Computed values

| Compound | Space group | Method | Mean atomic volume [Å³/atom] |
|---|---|---|---|
| HfPb₂O₄ | P4₂/mbc | r2SCAN | 18.0 |